1. Al6VGaO12 (R3): AM05 (remark: doubtful: it includes the strain energy of another functional's geometry) energy of mixing from Al3GaO6 and Al3VO6 in the R-3 structure 23.51 meV/atom